Simulation summary

the Gd2GaAlO6(010) surface [P21/c] (against: GaN) was studied in band alignment (HSE06, as a correction to r2SCAN), where its conduction-band discontinuity ΔE_C with respect to GaN (HSE06 hybrid functional) equals 2.30 eV, its HSE06 valence band offset (hole barrier) from GaN equals 1.32 eV and its minimum carrier injection barrier from GaN at the lowest-energy surface in HSE06 equals 1.32 eV. The (110) surface of Sr2ZrSnSi2O10 [P-1] (against: GaN) was studied in band alignment (HSE06, as a correction to r2SCAN), where its conduction-band discontinuity ΔE_C with respect to GaN (HSE06 hybrid functional) equals 1.41 eV, its HSE06 valence band offset (hole barrier) from GaN equals 1.20 eV and its minimum carrier injection barrier from GaN at the lowest-energy surface in HSE06 equals 1.20 eV. The (001) surface of SnTeO4F2 [P-421m] (against: GaN) was studied in band alignment (HSE06, as a correction to r2SCAN+rVV10), where its conduction-band discontinuity ΔE_C with respect to GaN (HSE06 hybrid functional) equals -3.92 eV, its HSE06 valence band offset (hole barrier) from GaN equals 4.05 eV and its lower of the HSE06 electron and hole injection barriers from GaN equals -3.92 eV. the LiTlBa2Mg4W2O8(PO4)4(001) surface [C2] (against: GaN) was studied in band alignment (HSE06, as a correction to r2SCAN+rVV10), where its conduction-band discontinuity ΔE_C with respect to GaN (HSE06 hybrid functional) equals -3.36 eV, its HSE06 valence band offset (hole barrier) from GaN equals 4.16 eV and its lower of the HSE06 electron and hole injection barriers from GaN equals -3.36 eV. the perovskite gadolinium orthogallate(010) surface (against: GaN) was studied in band alignment (HSE06, as a correction to r2SCAN) (remark: about 0.7 eV more on a face of like energy), where its conduction-band discontinuity ΔE_C with respect to GaN (HSE06 hybrid functional) equals 1.21 eV. Within band alignment (HSE06, as a correction to r2SCAN), the (010) surface of Hf2ZrO6 [Pbcn] (against: GaN) (remark: about 0.9 eV more on a face of like energy) is found to have a conduction-band discontinuity ΔE_C with respect to GaN (HSE06 hybrid functional) of 1.08 eV. Within band alignment (HSE06, as a correction to r2SCAN), the lanthanum tantalate(010) surface [P2/c] (against: GaN) is found to have a conduction-band discontinuity ΔE_C with respect to GaN (HSE06 hybrid functional) of 0.87 eV, a HSE06 valence band offset (hole barrier) from GaN of 1.51 eV and a minimum carrier injection barrier from GaN at the lowest-energy surface in HSE06 of 0.87 eV. Within band alignment (HSE06, as a correction to r2SCAN), the SrHf(BO3)2(01-12) surface [R-3] (against: GaN) is found to have a conduction-band discontinuity ΔE_C with respect to GaN (HSE06 hybrid functional) of 1.71 eV, a HSE06 valence band offset (hole barrier) from GaN of 2.13 eV and a minimum carrier injection barrier from GaN at the lowest-energy surface in HSE06 of 1.71 eV.